Computed values

Within r²SCAN+D4, H2SeO3 in P-1 is found to have a volumetric mass density of 3.08 g/cm³ and an energy relative to the most stable decomposition products of 11 meV atom⁻¹. In the lab, H2SeO3 (orthorhombic, P212121) shows a density of 3.004 g/cm³.
Within r²SCAN+rVV10, NaVBr3 in Cmcm is found to have a formation energy of -1.36 eV atom⁻¹.
CuBO2 in R-3m was studied in DFT-HSE06, where its computed smallest valence-to-conduction band separation at the same k-point equals 3.30 eV.
Within r²SCAN+D4, BiCl3 in Pca21 is found to have a formation energy of -1.17 eV atom⁻¹. When BiCl3 (phase not stated) is measured, the formation enthalpy is -379.1 kJ/mol (298 K).
RbMnCoH6 in Imma (double counting: fixed, kelvin: 600) was studied in PBEsol+DMFT at 600 K with a fixed double counting, where its magnetic-ion PDOS normalized to the total DOS at the poorer DMFT gap edge (0 when the gap is absent or determined by a wide band) equals 0.0 %.
Zr5CuIn3 in P63/mcm was studied in DFT-r2SCAN, where its volumetric mass density equals 7.44 g/cm³, its energy relative to the most stable decomposition products equals 39 meV atom⁻¹, its cohesive energy of the solid equals 4.72 eV atom⁻¹ and its electronic density of states at the Fermi level N(EF) equals 0.97 per eV per atom.
Li2MnGeO4 in Pmn21 was studied in r²SCAN+U, where its atomic volume equals 11.1 Å³ per atom.
CaPt3GeB in P6/mmm (treated as non-magnetic) was studied in DFT-r2SCAN, where its formation energy equals -0.69 eV atom⁻¹.
Within DFT-r2SCAN, ordered CuGa0.5Al0.5S2 in Pmn21 is found to have a total magnetic moment per atom of 0.00 Bohr magnetons per atom.
Within DFT-PBE, SrPSe3 in P21/c is found to have a volumetric mass density of 4.24 g/cm³, an energy relative to the most stable decomposition products of -105 meV atom⁻¹ and a cohesive energy of the solid of 3.56 eV atom⁻¹.
Sr2CdAs2 in Cmc21 was studied in DFT-HSE06, where its total magnetic moment per atom equals 0.00 Bohr magnetons per atom.
Within DFT-r2SCAN, CaTi2O5 in Cmcm is found to have an atomic volume of 14.8 Å³ per atom.
VCrIr6 in Fm-3m was studied in DFT-PBEsol, where its volumetric mass density equals 19.23 g/cm³ and its electronic density of states at the Fermi level N(EF) equals 0.71 per eV per atom.
ZrNi4Sn in F-43m was studied in DFT-PBEsol, where its atomic volume equals 13.3 Å³ per atom.
Within DFT-r2SCAN, Li2Fe3Ni9AlP6 in P-6 is found to have an atomic volume of 11.8 Å³ per atom.
Within DFT-r2SCAN, ordered Np2Se3.5S1.5 in Pm is found to have a volumetric mass density of 8.41 g/cm³, an energy relative to the most stable decomposition products of 21 meV atom⁻¹, a cohesive energy of the solid of 4.63 eV atom⁻¹ and an electronic density of states at the Fermi level N(EF) of 0.56 per eV per atom.